Calculated properties

Bi1 Na2 O6 Sb1 (R3, #146) / an optimally tuned hybrid with spin-orbit coupling / calculated band gap 3.98 eV
NiAs-type titanium monosulphide / HSE06 / calculated band gap 0.00 eV
Au1 Bi2 Li2 (I4_1/amd, #141) / r2SCAN+rVV10 / calculated band gap 0.00 eV
LaLuO2Te (P4/nmm) / r2SCAN+rVV10 / calculated band gap 1.80 eV